| compound | case | functional | density of states within about 0.2 eV of the Fermi energy [states/eV per atom] |
|---|---|---|---|
| S2 Ta1 | 2D sheet, two layers, parallel, S over S | LDA (VWN) | 0.793 |